Computed values

Formula; Symmetry; Case; Functional; Theoretical band gap [eV]
RuIn3; P4_2/mnm, No. 136; strained +3.6% in shear between [001] and [110]; r2SCAN; 0.3
TiTaWAg; P4mm; -; optB88-vdW; 0.0